layered hexagonal (held flat) AlN with Zn on 16.7% of the cation sites and Si on 16.7% of the cation sites, clamped to the wurtzite phase's (0001) plane at +3% biaxial strain, one quasi-random Al32Zn8Si8N48 cell by LDA (remark: not checked against measurements) -> total energy relative to the wurtzite-structure film 288.0 meV per formula unit
AlN, layered hexagonal, buckling suppressed by constraint, cation-site dopants Ca (16.7%) and Zr (16.7%), lattice-matched in plane to wurtzite (0001), biaxially strained by 0%, one SQS supercell (Al32Ca8Zr8N48) by r2SCAN+rVV10 (remark: not checked against measurements) -> total energy relative to the wurtzite-structure film 307.5 meV per formula unit
h-BN-like ZnO with 25% Cd substitution on the cation sublattice, layers constrained to be planar, lattice-matched in plane to wurtzite (0001), biaxially strained by 0%, one SQS supercell (Zn36Cd12O48) by PBEsol (remark: not checked against measurements) -> total energy relative to the wurtzite-structure film 225.3 meV per formula unit
h-BN-like GaN with 8.33% In substitution on the cation sublattice, layers constrained to be planar, lattice-matched in plane to wurtzite (0001), biaxially strained by -2%, one SQS supercell (Ga44In4N48) by PBEsol (remark: not checked against measurements) -> total energy relative to the wurtzite-structure film 629.1 meV per formula unit
h-BN-like ZnO with 25% Be substitution on the cation sublattice, layers constrained to be planar, lattice-matched in plane to wurtzite (0001), biaxially strained by +3%, one SQS supercell (Zn36Be12O48) by LDA (remark: not checked against measurements) -> total energy relative to the wurtzite-structure film 172.4 meV per formula unit
layered hexagonal (held flat) GaN with Ca on 16.7% of the cation sites and Ti on 16.7% of the cation sites, clamped to the wurtzite phase's (0001) plane at +2% biaxial strain, one quasi-random Ga32Ca8Ti8N48 cell by r2SCAN (remark: not checked against measurements) -> total energy relative to the wurtzite-structure film 291.8 meV per formula unit
h-BN-like GaN with 33.3% Lu substitution on the cation sublattice, layers constrained to be planar, lattice-matched in plane to wurtzite (0001), biaxially strained by -2%, one SQS supercell (Ga32Lu16N48) by r2SCAN (remark: not checked against measurements) -> total energy relative to the wurtzite-structure film 433.0 meV per formula unit
h-BN-like GaN with 16.7% In substitution on the cation sublattice, layers constrained to be planar, lattice-matched in plane to wurtzite (0001), biaxially strained by +1%, one SQS supercell (Ga40In8N48) by HSE06 on r2SCAN+rVV10 geometries (remark: not checked against measurements) -> total energy relative to the wurtzite-structure film 506.6 meV per formula unit
GaN, layered hexagonal, buckling suppressed by constraint, cation-site dopants Ca (8.33%) and Zr (8.33%), lattice-matched in plane to wurtzite (0001), biaxially strained by 0%, one SQS supercell (Ga40Ca4Zr4N48) by LDA (remark: not checked against measurements) -> total energy relative to the wurtzite-structure film 427.2 meV per formula unit
layered hexagonal (held flat) GaN with Zn on 16.7% of the cation sites and Zr on 16.7% of the cation sites, clamped to the wurtzite phase's (0001) plane at -2% biaxial strain, one quasi-random Ga32Zn8Zr8N48 cell by LDA (remark: not checked against measurements) -> total energy relative to the wurtzite-structure film 457.5 meV per formula unit